With PBEsol on HSE06 geometries, we obtain for an Ag_Si center in 3C-carborundum (F-43m) (3C polytype, charge -2, spin 1/2, about C3v symmetry) (remark: a mean over unlike nuclei or directions) a net spin on all the Ag atoms of 0.17 electrons, a net spin on all the C atoms of 0.74 electrons and a net spin on all the Si atoms of 0.09 electrons.
With r2SCAN on HSE06 geometries, we obtain for an Ag_Ti center in tetragonal strontium titanium oxide (charge -2, spin 1/2, about Ci symmetry) (remark: some of the distortion may be the host's own) a net spin on all the Ag atoms of 0.50 electrons, a net spin on all the O atoms of 0.45 electrons, a net spin on all the Sr atoms of -0.01 electrons and a net spin on all the Ti atoms of 0.07 electrons.
With r2SCAN on HSE06 geometries, we obtain for the In_Zn–Ag_Zn pair in B4 zinc(II) oxide (charge +1, spin 1/2, about C1 symmetry) a net spin on all the Ag atoms of 0.37 electrons, a net spin on all the In atoms of 0.00 electrons, a net spin on all the O atoms of 0.58 electrons and a net spin on all the Zn atoms of 0.05 electrons.
Calculations on an Ag_C center in diamond (carbon) (charge +1, spin 1, about C3v symmetry) with DD-PBE0 on HSE06 geometries yield a net spin on all the Ag atoms of 0.31 electrons and a net spin on all the C atoms of 1.69 electrons.